| formula | space group | case | functional | remark | c44 [GPa] | Voigt-Reuss-Hill Poisson ratio ν_VRH | polycrystalline longitudinal sound velocity [km/s] | polycrystalline shear wave velocity [km/s] | Debye temperature from elastic wave velocities [K] |
|---|---|---|---|---|---|---|---|---|---|
| Al6P3AsSb2 | P3m1 | on the lattice of Ga6P3AsSb2 | DFT-PBEsol | - | 31.78 | 0.285 | 6.032 | 3.304 | 384.3 |
| Sc2Co3Fe | P63/mmc | - | DFT-r2SCAN | doubtful | 36.02 | 0.377 | 5.381 | 2.388 | 332.7 |
| ZrTa6Nb2 | P-3m1, no. 164 | - | PET-OMat-S (machine-learned potential) | - | 31.75 | 0.416 | 3.835 | 1.454 | 184.8 |
| SrHOI | P63mc, no. 186 | - | SevenNet-0 (machine-learned potential) | - | 8.29 | 0.316 | 3.451 | 1.789 | 208.3 |